Y$_{2}$CoIrSi$_{4}$ (Amm2) / r2SCAN meta-GGA / electrons per atom (filled shells, Si 3p) 2.9 / band centre from the Fermi level (filled shells, Si 3p) -3.79 eV
Sr$_{2}$Cu$_{5}$Ge$_{3}$ (Ibam) / r2SCAN meta-GGA / mean Bader basin volume (Sr) 17.8 Å³ / mean Bader basin volume (Cu) 16.3 Å³ / mean Bader basin volume (Ge) 21.3 Å³
La3AlO (Pm-3m) / r2SCAN+rVV10 / electrons per atom (filled shells, O 2p) 4.6 / band centre from the Fermi level (filled shells, O 2p) -5.51 eV
Ba$_{2}$PtAuAs$_{2}$ (P$\bar{6}$m2) / r2SCAN+rVV10 / volume 26.3 Å³/atom